Simulation summary

[DFT (PBEsol)] amorphous SiO2 with a surface OH density of 4.1 nm⁻², band of the bend of OH bonded to Si (mixed with the motion of the slab's own bonds; Si-O stretch of OH bonded to Si; the 2nd highest in wavenumber of 3 such; one mode per cell) at the reacting site before the step O-H* + SiMe2(NMe2)2 → O-SiMe(NMe2)2* + CH4, 1.5 nm² cell (remark: not checked against measurements; one small patch, and a learned potential made the glass; less sure, as it couples to atoms that were held; rough, from few k-points): infrared intensity (per cell, summed over both in-plane directions) = 190 km/mol